DFT results

Within r²SCAN, hexagonal MoN2Zn in P63/mmc, no. 194 is found to have a net magnetization of 0.00 μB per atom.

monoclinic F36Fe5RbTi5 in P2/m, no. 10 was studied in r2SCAN+U, where its net magnetization equals 0.00 μB per atom.

cubic FeRu6Sn14 in Im-3m, no. 229 was studied in r²SCAN, where its net magnetization equals 0.00 μB per atom.

triclinic AgCaSe2 in P1, no. 1 was studied in r²SCAN, where its net magnetization equals 0.00 μB per atom.

triclinic LiP8Sc in P-1, no. 2 was studied in r²SCAN, where its net magnetization equals 0.00 μB per atom.

orthorhombic CuO5Zr2 in Cmmm, no. 65 was studied in r²SCAN, where its net magnetization equals 0.00 μB per atom.

Within PBEsol, orthorhombic Be2Lu3Si3 in Cmcm, no. 63 is found to have a net magnetization of 0.00 μB per atom.

Within r2SCAN+rVV10, monoclinic Hg4Po3Te in Pm, no. 6 is found to have a net magnetization of 0.00 μB per atom.

NiIn2Sb3 in Cmc21 was studied in r2SCAN+rVV10, where its net magnetization equals 0.00 μB per atom.

Within r²SCAN, cubic GeNiV6 in Pm-3, no. 200 is found to have a net magnetization of 0.39 μB per atom.

monoclinic nickel orthophosphate in P21/c, no. 14 was studied in r²SCAN, where its net magnetization equals 0.00 μB per atom.

Within r²SCAN, rhombohedral BMoO3 in R-3c, no. 167 is found to have a net magnetization of 0.00 μB per atom.

Within r²SCAN, monoclinic BaCo2N3Nb in P21/m, no. 11 (remark: the magnetic order is undecided) is found to have a net magnetization of 0.54 μB per atom.

Within r²SCAN, orthorhombic As6Co2Fe4Li5 in Cmm2, no. 35 is found to have a net magnetization of 0.00 μB per atom.

Within r2SCAN+U, anatase-type ZrO2 in I41/amd is found to have a net magnetization of 0.00 μB per atom.

trigonal BiKTe in P-3m1, no. 164 was studied in optB86b-vdW, where its net magnetization equals 0.00 μB per atom.

Ta2MoN5 in P21/c was studied in r²SCAN, where its net magnetization equals 0.00 μB per atom.

Within r²SCAN, monoclinic IO4SbY4 in C2/m, no. 12 is found to have a net magnetization of 0.00 μB per atom.

Within r²SCAN, orthorhombic Sc2Si3Ti in Cmcm, no. 63 is found to have a net magnetization of 0.00 μB per atom.

Within r2SCAN+rVV10, orthorhombic Cs2Hg2S2Te in Amm2, no. 38 is found to have a net magnetization of 0.00 μB per atom.

Ti3MnRu2O in Fd-3m was studied in r²SCAN, where its net magnetization equals 0.00 μB per atom.

cubic H6LiPt2 in Fm-3m, no. 225 was studied in r²SCAN, where its net magnetization equals 0.00 μB per atom.

Y2Mn2Ni in Cmce was studied in r²SCAN, where its net magnetization equals 1.25 μB per atom.

Within r2SCAN+rVV10, tetragonal CoCuNiS4Sn in I-4, no. 82 (remark: the magnetic order is undecided) is found to have a net magnetization of 0.00 μB per atom.